Simulation summary

Formula, Space group, System, Theory, Result
CoIrSi2, "Pmn21, orthorhombic", -, DFT-PBEsol, D(E) averaged from about 0.2 eV below to about 0.2 eV above EF 0.389 states/eV per atom
GST225 (Ge2Sb2Te5), "Cm, monoclinic", +3.6% biaxial strain in the (100) plane, DFT (r2SCAN), volume per atom 33.2 Å³ per atom